DFT results

crystal; symmetry; theory; remark; result
Sc6Sn2O; Fm-3m; r2SCAN; the crystal is unstable; energy given off on taking up solid Mg 0.63 eV per Mg atom
ThRh3(110)/CsCl(110) interface; -; r2SCAN+rVV10; -; "shortest distance across 2.97 Å; interface dipole 1.16 eV"